formula  space group  method  formation energy [eV/atom]
KEuI<sub>3</sub>  Cmcm  r2SCAN+rVV10  -1.80
NpF3  P63/mmc  r2SCAN+U  -4.17
NiSnAs  Pmn21  r2SCAN meta-GGA  -0.20
Ag(BF<sub>4</sub>)<sub>3</sub>  R3c  r2SCAN meta-GGA  -2.48
RuIr<sub>6</sub>Zn  P4/mmm  r2SCAN meta-GGA  -0.05
RbGdBeF6  P21/m  r2SCAN meta-GGA  -3.85
Tl<sub>2</sub>Mn<sub>3</sub>Br<sub>8</sub>  C2/m  r2SCAN+U+rVV10  -1.13
Ge2Pd2Tb  I4/mmm  r2SCAN meta-GGA  -0.85
Au<sub>2</sub>SiTe<sub>3</sub>  Cc  r2SCAN+rVV10  -0.01
FeIr<sub>3</sub>Ga<sub>2</sub>  P4/mmm  r2SCAN meta-GGA  -0.36
C<sub>12</sub>H<sub>14</sub>ClN<sub>3</sub>  P-1  r2SCAN+rVV10  -0.03
CaScSb2  R-3m  r2SCAN+rVV10  -1.02
Pb<sub>2</sub>MgO<sub>5</sub>  Cmcm  r2SCAN meta-GGA  -1.43
Mg2InNbO6  R3  r2SCAN meta-GGA  -2.69
SrAu2Si2  P4/nmm  r2SCAN meta-GGA  -0.49
C<sub>8</sub>H<sub>8</sub>N<sub>2</sub>O<sub>4</sub>  P-1  r2SCAN+rVV10  -0.28
La<sub>2</sub>Sc  C2/m  r2SCAN meta-GGA  0.05
ordered Sr<sub>0.5</sub>Ca<sub>1.5</sub>Au  C2/m  r2SCAN meta-GGA  -0.58
Zr4Ni2Ga5  P2/m  r2SCAN meta-GGA  -0.56
Ti<sub>4</sub>W<sub>2</sub>C<sub>3</sub>P<sub>3</sub>  C2/c  r2SCAN meta-GGA  -0.90
CaPt<sub>4</sub>In<sub>6</sub>  P-6m2  r2SCAN meta-GGA  -0.67
MgCoSb  R-3m  r2SCAN meta-GGA  -0.14
ordered PdGa<sub>0.75</sub>Al<sub>0.25</sub>  R3  r2SCAN meta-GGA  -0.72
Cs2BaPaSe4  P2/m  r2SCAN+rVV10  -1.82